DFT results

compound	space group	functional	bulk elastic modulus [GPa]
monoclinic RuSi₂	C2/m	r2SCAN meta-GGA	193
Y3AsTe3	P21/m	r2SCAN+rVV10	45
HfNb3C	Pnma	r2SCAN meta-GGA	181
LuZr2N3	C2/m	r2SCAN meta-GGA	239
Zr4Co7Ge6	Im-3m	r2SCAN meta-GGA	164
tetragonal Cd₂SnGeAs₄	I4̄	r2SCAN+rVV10	61
triclinic Cs₈AgCu₁₆V₇Se₃₂	P1	r2SCAN+rVV10	23
hexagonal Cu₂ZrSn	P6₃/mmc	DFT (PBEsol)	132